formula & system & functional & remark & TS energy shift, covered minus clean surface, gas-referenced [eV] \\
\hline
the reaction N2O* → N2* + O* on Ir(111) precovered with 7.8 Cl per nm² & 1.03 nm² cell & r²SCAN+rVV10//rev-vdW-DF2 & the same calculation in rev-vdW-DF2 missed its lab check on clean surfaces' barriers; the layer rearranges into a higher form than its reference, and a lower one may exist; the search may have missed a lower arrangement of the layer; it binds differently on the clean surface & 0.92 \\
step RhCl3* + B* → RhCl2* + BCl* on Rh(111) with a preadsorbed B coverage of 23.8 nm⁻² & 1.01 nm² cell & RPBE//rev-vdW-DF2 & the layer has a lower arrangement that the search missed; the barrier may be too high, as the path starts above the reactants' lowest state; the surface itself rearranges; the layer rearranges into a lower form than its reference; the clean surface's value is doubtful & -0.93 \\
elementary step MoO$_2$F$_2$* → MoOF$_2$* + O* on O-covered Mo(110) with 10.7 preadsorbed O atoms per nm² & simulation cell of 1.12 nm² in the surface plane & RPBE//rev-vdW-DF2 & the layer has a lower arrangement that the search missed; the barrier may be far too high, as the path may not begin at the reactant's lowest pose; the layer rearranges into a higher form than its reference, and a lower one may exist; the clean surface was searched harder than the layer & 2.70 \\
the reaction CH3OH* → CH2OH* + H* on Ru(0001) precovered with 2.0 CH2CHCHCH2 per nm² & 1.02 nm² cell & rev-vdW-DF2 & this method missed its lab check on clean surfaces' barriers; it binds differently on the clean surface & 0.25 \\